Simulation summary

HSE06 on r2SCAN geometries gives an O atom (bonded to 2 In and 2 Zn; 2.97 Å from the defect) at an O vacancy holding two H (charge +2; as one H on metal and a hydroxyl; the missing O was bonded to 4 Zn; nearest metals Zn at 1.7 Å, Zn at 2.0 Å, Zn at 2.2 Å, Zn at 2.6 Å and In at 3.1 Å) in amorphous In-Zn-O with In:Zn = 1:5 (remark: such values missed their lab check; a learned potential made the glass; includes a lasting rearrangement of the glass) a NQCC C_Q for ¹⁷O of 2.52 MHz.

DD-r2SCAN gives N_O-V_O in alpha-Al2O3 (total magnetic moment 1 μB for q = 0 and 0 μB for q = -1) (remark: such values missed their lab check) a vertical transition energy for radiative electron capture, initial charge state 0 of 2.61 eV, a vertical photoionization energy for electron emission from charge state -1 of 5.97 eV, a vertical emission energy for radiative capture of a hole by the defect in charge state -1 of 4.18 eV and a vertical photoionization energy for hole emission from charge state 0 of 7.54 eV.

r2SCAN on r2SCAN+rVV10 geometries gives the reaction Si-N + HBr → Si-Br + H-N of one molecule with one Si-N bond in a-SiBCN (8 at.% H, Si28B24N54C8H10 supercell) (one representative bond, d(Si–N) = 1.69 Å, attacked Si bound to 3 N + 1 C, leaving N to 1 H + 2 Si, angles to the bond at N = 110°, 123°) (remark: the same calculation in r2SCAN+rVV10 missed its lab check on reaction energies; the glass is a bond-switching model; other bonds change too; this glass's gap and easiest reactions may be those of defects; the molecule splits at another bond first) an E(product) − E(empty glass) − E(free molecule) of 3.82 eV.

RPBE on r2SCAN geometries gives Ta migration by the vacancy mechanism in NbSi2 in P6222 (on Nb's site, paired with a vacancy of Nb) (remark: the same calculation in r2SCAN missed its lab check; an upper bound) an activation energy of diffusion at a fixed vacancy concentration of 4.75 eV.

HSE predicts that N_O-N_O in HfZrO4 in Pc (ordered alloy, lowest-energy configuration for each charge state) (remark: not checked against measurements) has a relaxation volume ΔV_rel of the +3 charge state, Fermi energy at the valence band edge of 12.5 Å³ and a relaxation volume of the defect with charge +3, electron chemical potential at the CBM of 17.8 Å³.

HSE06 band edges on the r2SCAN+rVV10 line-up predicts that the Pt(111)/wz-AlN(0001)/Pt(111) heterostructure under short-circuit conditions (8 cation planes thick, fcc Pt strained to fit the film, single domain, with 1/3 O added for each outermost cation at its top interface, polarized away from the top interface) (remark: this method missed its lab check; an electrode reconstructed; an interface reacted) has an electron barrier height for polarization directed away from the interface of 3.42 eV, an n-type Schottky barrier with polarisation pointing towards the interface of 3.56 eV, a p-type SBH (polarization away from the interface) of 2.26 eV and a p-type Schottky barrier with polarisation pointing towards the interface of 2.11 eV.

r2SCAN ΔSCF on r2SCAN+rVV10 geometries predicts that a C atom (in CH3Cl2Si; bonded to 3 H and Si) of reacted SiMeCl3 (split into CH3Cl2Si (on Ti) and Cl (on Ti)) on clean TiN(100) (adsorption density 0.86 nm⁻²) (remark: its lab check passed, but had no case like this; other products may be lower; the hole is probably overscreened in this small cell; a charge-transfer final state, so the main line may lie higher) has a C 1s binding energy (referenced to the Fermi level, calibrated to one measured line) of 284.61 eV.

GGA-PBEsol predicts that the band of the Ga-O stretch of OH bonded to Ga and In (2 modes per cell) at the reacting site after the step O-GaMe2* + H2O → O-GaMe(OH)* + CH4 (earlier: GaMe3 binds at O-H and loses Me as CH4) on a-InGaZnO4 with 6.9 surface OH sites per nm² (cell covering 1.2 square nanometres) (remark: not checked against measurements; one small patch, and a learned potential made the glass; the product may have lower forms; rough, from few k-points) has an infrared intensity per cell, sum of the two in-plane polarizations of 130 km/mol.